r²SCAN predicts that Fe8MnTa3(11-20) surface (space group R3m, no. 160) has a surface energy of 2.8 J/m². r²SCAN gives Ga2MgN4Si(102) surface (space group I-42m, no. 121) a surface energy of 2.2 J/m². r²SCAN predicts that Cr3Si-type NiV3(321) surface has a surface energy of 2.8 J/m². r²SCAN predicts that the (101) surface of BaCdBi2 (space group I4/mmm) has a surface energy of 0.5 J/m². r²SCAN gives Ba2KNb3O9(01-12) surface (space group P-3m1, no. 164) a surface energy of 1.2 J/m². r²SCAN gives cryolite-type F6InNa3(010) surface a surface energy of 0.5 J/m². r2SCAN+rVV10 predicts that the (11-23) surface of Ta8Ru (space group R-3) has a surface energy of 3.0 J/m². r2SCAN+U gives olivine GeMg2O4(121) surface (remark: perhaps lowered by a distortion) a surface energy of 1.4 J/m². r2SCAN+rVV10 predicts that the (110) surface of Ba3In2O6 (space group I4/mmm) has a surface energy of 1.1 J/m². r2SCAN+rVV10 predicts that the (001) surface of LiCaAs (space group Pnma) has a surface energy of 1.0 J/m². r²SCAN gives In2IrSr(170) surface (space group Cmcm, no. 63) a surface energy of 0.8 J/m². r²SCAN gives Ag2AlGaTe4(101) surface (space group I-4, no. 82) a surface energy of 0.3 J/m². r²SCAN gives N4Ti2Zr(130) surface (space group Cmcm, no. 63) a surface energy of 1.6 J/m². r²SCAN gives Cu3Te8Zr3(01-15) surface (space group R-3m, no. 166) a surface energy of 0.2 J/m². r²SCAN gives MoOs3(0001) surface (space group P63/mmc, no. 194) a surface energy of 2.9 J/m². r²SCAN gives the (210) surface of Sc2Pt (space group Pnma) a surface energy of 1.5 J/m².